DFT results

## TlRb3O3 (P21/c, No. 14), electrons as charge carriers
HSE06 with spin–orbit coupling results
Seebeck coefficient at 900 K and a carrier concentration of 1e+18 cm⁻³: -538 uV/K
Seebeck coefficient at 900 K and a carrier concentration of 1e+19 cm⁻³: -341 uV/K
Seebeck coefficient at 900 K and a carrier concentration of 1e+20 cm⁻³: -158 uV/K

## CdAl4O7 (C2/c), holes
r2SCAN with spin–orbit coupling results
peak thermoelectric power factor per relaxation time at 300 K: 14 ×10¹⁰ W/(m K² s)
peak thermoelectric power factor per relaxation time at 600 K: 19 ×10¹⁰ W/(m K² s)
peak thermoelectric power factor per relaxation time at 900 K: 20 ×10¹⁰ W/(m K² s)

## YNi2Al3 (P6/mmm)
r2SCAN meta-GGA results
phonon energy ħω below which 50% of the resistivity ρ(77 K) arises: 17 meV

## AuLaSrTe2Se (Cmcm, No. 63), free holes
HSE06 with spin–orbit coupling results
peak τ-scaled power factor σS²/τ at 300 K under the constraint abs(S) ≥ 100 μV K⁻¹: 4.7 ×10¹⁰ W/(m K² s)

## Al3CuP2Se2 (P-4m2, No. 115)
r2SCAN meta-GGA results
frequency of the highest polar LO mode: 485 cm^-1

## KTaO3 (Pm-3m)
r2SCAN meta-GGA results
ΣI_IR: 9742 km/mol
frequency of the highest polar LO mode: 798 cm^-1

## ZnHgTe2 (P-4m2, No. 115), free holes
r2SCAN with spin–orbit coupling results
remark: The undoped crystal's own electrons and holes change the coefficient by 10 μV/K or more up to 10¹⁸ per cm³ at 600 K and up to 10¹⁹ at 900 K, and the second set's often at heavier doping and lower temperature too. Those values, of which some even have their sign reversed, hang on the gap, and on giving electrons and holes the same relaxation time. r2SCAN usually makes a gap too narrow. HSE06 gives these bands a gap of 0.67 eV
Seebeck coefficient at 600 K and a carrier concentration of 1e+18 cm⁻³: 255 uV/K
Seebeck coefficient at 600 K and a carrier concentration of 1e+19 cm⁻³: 319 uV/K
Seebeck coefficient at 600 K and a carrier concentration of 1e+20 cm⁻³: 164 uV/K
Seebeck coefficient at 600 K and a carrier concentration of 1e+21 cm⁻³: 55 uV/K

## MnZnTeSe (R3m, No. 160), at a temperature of 300 K
r2SCAN+rVV10 results
50% quantile of the κL-weighted phonon frequency distribution: 35 cm^-1
90% quantile of the κL-weighted phonon frequency distribution: 76 cm^-1